DFT results

PdNO2F6 (Cmmm) by HSE06+D3(BJ) => magnetic moment per atom 0.1 μB/atom
Co2B (I4/mcm), at 5 GPa by HSE06 => magnetic moment per atom 1.0 μB/atom [expt.: Co2B (Al2Cu type, I4/mcm) at ambient pressure: saturation moment per atom 0.507 μB (bulk magnetic measurements)]
Cr₂Ni₂C (R3̄m), on the lattice of Cr2Rh2C by PBEsol => magnetic moment per atom 0.2 μB/atom
Hf₄Ru₃Co (Pmmm), -0.5% biaxial strain in the (001) plane by LDA => magnetic moment per atom 0.0 μB/atom